Simulation summary

At the PET-MAD-S 1.6 (machine-learned potential) level, the neutral point defect V_Zr in ZrNbTe4 [P-3m1, no. 164] (vs. pure elements, 24 atoms/cell) (remark: doubtful: it includes the strain energy of another functional's geometry) shows a ΔEf of 4.74 eV.
According to r2SCAN meta-GGA, the neutral point defect V_As (4-fold site) in BaPt2As2 [I4/mmm, no. 139] (vs. pure elements, 30 atoms/cell) has a ΔEf of 1.26 eV.